Simulation summary

compound	symmetry	case	functional	remark	result
Mg₂Au₃Ag₂Hg₂	Cm, #8	-	WC	doubtful: it includes the strain energy of another functional's geometry	energy of mixing from Mg2Au3Ag4 and Mg2Au3Hg4 in the C2/m structure -63.83 meV/atom
(010)-oriented CaAgGe₂ surface	P2₁/m, #11	6.4-Å-thick slab	PET-OMat-S (machine-learned potential)	-	surface energy 0.64 J/m2
BaCrO4	Cmcm	(001) surface, 15.9 Å film	TASK	-	ionization potential 7.15 eV
(100)-oriented HfVGe surface	P4/nmm, #129	11.0-Å-thick slab	DFT (PBEsol)	-	density of states within about 0.2 eV of the Fermi level 0.747 states/eV per atom
Nb₆Mo₅Pt	Immm, #71	-	r2SCAN+D3(BJ)	-	density of states within about 0.4 eV of the Fermi level 0.551 states/eV per atom
CaVB₄	P6/mmm, #191	Mn incorporated on the vanadium sublattice (Mn(V)), site fraction 1/4	DFT (PBEsol)	-	substitution energy 1.70 eV
RuCo₃CuAl₃	P4mm, #99	neutral Al vacancy defect (v(Al)) (next to 9 Al, 1 Co and 4 Ru), periodic cell with 32 atoms	PBEsol+DMFT	-	largest lasting moment of a d shell in the paramagnet 1.316 μB; largest instantaneous moment of a d shell 1.745 μB
Mg4ZnGa	P4/mmm	(110) surface, 11.5 Å film	r2SCAN+rVV10	doubtful	density of states within about 0.2 eV of the Fermi level 0.409 states/eV per atom